DFT results

formula	space group	case	theory	remark	result
orthorhombic In<sub>2</sub>SnO<sub>5</sub>	Pnma	Nb<sub>Sn</sub>	a hydrogen-like model (on r2SCAN's band mass)	a hydrogen-like estimate	HSE06 donor ionization energy 0.01 eV; HSE06 ionization energy of the deepest defect level, measured from the nearer band edge 0.01 eV
2H-WSe<sub>2</sub>	P6<sub>3</sub>/mmc	Mo<sub>i</sub>	the study of a defect in HSE06 (with r2SCAN+rVV10's lattice and size correction)	-	HSE06 donor ionization energy 0.17 eV; HSE06 acceptor ionisation energy of the defect, measured from the top of the valence band 1.35 eV; HSE06 ionization energy of the deepest defect level, measured from the nearer band edge 0.62 eV
rhombohedral HgCdTeS	R3m	Cd<sub>i</sub>	a hydrogen-like model (on r2SCAN+rVV10's band mass)	a hydrogen-like estimate	HSE06 donor ionization energy 0.01 eV; HSE06 ionization energy of the deepest defect level, measured from the nearer band edge 0.03 eV
rhombohedral BaSiO<sub>3</sub>	R-3m	Rh<sub>Si</sub>	the study of a defect in HSE06 (in r2SCAN's lattice)	-	HSE06 donor ionization energy 5.22 eV; HSE06 acceptor ionisation energy of the defect, measured from the top of the valence band 0.86 eV; HSE06 ionization energy of the deepest defect level, measured from the nearer band edge 1.54 eV
orthorhombic CsNa<sub>2</sub>AuS<sub>2</sub>	Pnnm	Sm<sub>Na</sub>	the study of a defect in HSE06 (with r2SCAN+rVV10's lattice and size correction)	-	HSE06 donor ionization energy 1.06 eV; HSE06 ionization energy of the deepest defect level, measured from the nearer band edge 1.06 eV
orthorhombic Pb<sub>2</sub>MgO<sub>5</sub>	Cmcm	Fe<sub>Pb</sub>	the study of a defect in HSE06 (with r2SCAN's lattice and size correction)	-	HSE06 donor ionization energy 0.14 eV; HSE06 ionization energy of the deepest defect level, measured from the nearer band edge 0.71 eV
arsenolite (As4O6)	Fd-3m	Ru on As's site	the study of a defect in HSE06 (with r2SCAN+rVV10's lattice and size correction)	-	HSE06 donor ionization energy 3.71 eV; HSE06 acceptor ionisation energy of the defect, measured from the top of the valence band 3.48 eV; HSE06 ionization energy of the deepest defect level, measured from the nearer band edge 1.94 eV
tetragonal Ga<sub>2</sub>SiTe	I-42d	Ge<sub>Ga</sub>	the study of a defect in HSE06 (with r2SCAN's lattice and size correction)	-	HSE06 donor ionization energy 0.28 eV; HSE06 acceptor ionisation energy of the defect, measured from the top of the valence band 1.18 eV; HSE06 ionization energy of the deepest defect level, measured from the nearer band edge 0.28 eV
monoclinic Bi<sub>7</sub>Ta<sub>3</sub>O<sub>18</sub>	C2/m	W<sub>Ta</sub>	the study of a defect in HSE06 (with r2SCAN's lattice and size correction)	-	HSE06 donor ionization energy 0.89 eV; HSE06 ionization energy of the deepest defect level, measured from the nearer band edge 0.89 eV
In4As3P	Pmm2	Ge on In's site	a hydrogen-like model (on r2SCAN+rVV10's band mass)	a hydrogen-like estimate	HSE06 donor ionization energy 0.00 eV; HSE06 ionization energy of the deepest defect level, measured from the nearer band edge 0.00 eV
orthorhombic RuC<sub>4</sub>O<sub>4</sub>	Ibam	Li<sub>Ru</sub>	the study of a defect in HSE06 (with r2SCAN+rVV10's lattice and size correction)	-	HSE06 donor ionization energy 2.61 eV; HSE06 acceptor ionisation energy of the defect, measured from the top of the valence band 1.22 eV; HSE06 ionization energy of the deepest defect level, measured from the nearer band edge 1.22 eV
monoclinic Tl<sub>2</sub>HfO<sub>3</sub>	P2<sub>1</sub>/m	Zn<sub>i</sub>	a hydrogen-like model (on r2SCAN+rVV10's band mass)	a hydrogen-like estimate	HSE06 donor ionization energy 0.01 eV; HSE06 ionization energy of the deepest defect level, measured from the nearer band edge 0.04 eV